{"compound": "orthorhombic InGa3Al2As6", "space_group": "Pmm2", "method": "HSE06", "calculated energy gap [eV]": 1.41}